With r2SCAN, we obtain for HfTaNbN3 in Imm2 a density of states within about 0.2 eV of the Fermi energy of 0.307 states/eV per atom.
With PBEsol, we obtain for trigonal Pb6O in P-31c (-3% equibiaxial strain in (0001)) (remark: doubtful) a strain energy per atom of 9.185 meV/atom.
With PBE+D3, we obtain for Ge2SiN4 in Cc (-1% biaxial strain in the (001) plane) (remark: doubtful) a directional harmonic mean hole mass ⟨1/mh*⟩⁻¹ of 1.395 m_e.
Calculations on tetragonal Co6TaTi in P4/mmm with PBE yield a mean atomic volume of 11.9 Å³/atom.